Formula, Functional, Remark, log10 k_des (s⁻¹) at 200 °C, log10 k_des (s⁻¹) at 300 °C, log10 k_des (s⁻¹) at 400 °C
F* on Si-terminated TaSi2(10-12) (* = surface-bound atom), detailed balance with unit sticking on rev-vdW-DF2, this method missed its lab check on binding energies, -39.2, -29.8, -23.3
CH3CH2I adsorbed on Rh(111), detailed balance with unit sticking on optB88-vdW//rev-vdW-DF2, the same calculation in rev-vdW-DF2 missed its lab check on binding energies, 2.7, 5.0, 6.6
BH2Br* on Mo(110), detailed balance with unit sticking on rev-vdW-DF2, "this method missed its lab check on binding energies; some starts fell apart, so it may be short-lived", -13.8, -8.4, -4.7
"N2 adsorbate on CoSi2(111), Si-terminated", detailed balance with unit sticking on rev-vdW-DF2, this method missed its lab check on binding energies, 12.3, 12.4, 12.3
C6H6* on W(110), detailed balance with unit sticking on RPBE//rev-vdW-DF2, the same calculation in rev-vdW-DF2 missed its lab check on binding energies, 6.2, 8.0, 9.3
"NH3 adsorbate on RuAl(100), Al-terminated", detailed balance with unit sticking on optB88-vdW//rev-vdW-DF2, the same calculation in rev-vdW-DF2 missed its lab check on binding energies, 6.4, 7.9, 8.9
cyclo[CH2CH2CH2CHCH] adsorbed on Ni/Si-terminated NiSi(010) (axes b < a < c), detailed balance with unit sticking on optB88-vdW//rev-vdW-DF2, the same calculation in rev-vdW-DF2 missed its lab check on binding energies, -1.8, 1.7, 4.1
CH3CH2CHCH2 adsorbed on Ir(111), detailed balance with unit sticking on optB88-vdW//rev-vdW-DF2, the same calculation in rev-vdW-DF2 missed its lab check on binding energies, 3.4, 5.9, 7.6